We ran DFT (PBEsol) on rhombohedral ordered Ga0.5Al0.5As (R3m) ((0001) plane strained biaxially by -0.8%) and found that its lattice constant a is 3.980 Å, its lattice constant c is 39.43 Å, its density is 4.542 g/cm³, its mean distance to the nearest neighbour is 2.443 Å, its shortest distance from Al to its first shell of neighbours is 2.443 Å and its longest distance from Al to its first shell of neighbours is 2.461 Å.